Computed values

non-crystalline InGaZnO4 formed by cooling at 270 kelvin per picosecond, In atom (bonded to 5 O; 2.77 Å from the defect) at an O vacancy holding one H (charge +1; as H on metal; the missing O was bonded to 1 In and 2 Zn; nearest metals Zn at 1.8 Å, In at 2.2 Å, Zn at 2.3 Å, In at 2.8 Å and Ga at 3.1 Å) | LAK on r2SCAN geometries (remark: such values missed their lab check, which had only other elements; a learned potential made the glass; includes a lasting rearrangement of the glass) | C_Q(¹¹⁵In): 242 MHz